Computed values

At the GGA-PBE level, ordered Cd$_{0.5}$Hg$_{0.5}$S$_{0.5}$Se$_{0.5}$ (R3m) (external pressure of 4 GPa) (remark: without LO-TO splitting) shows an ω$_{max}$(Γ) of 260 cm^-1.